Task: estimate the r2SCAN result for Co substituting for Si at the coincidence interface of B20 CoSi(001) with Ti-terminated TiN(111) (interface supercell with 6:15 surface cells, twist 0°, TiN strain components 1.5% and -2.4%, 1 antisite atom per 1.15 nm²) (remark: not checked against measurements; an idealized interface, with no sites tried inside the TiN; the host has moments that may be an artifact; the interface was relaxed in a higher electronic state).
Answer: minimum segregation energy over all sites, relative to a substitutional site in bulk CoSi (negative if bound) -0.91 eV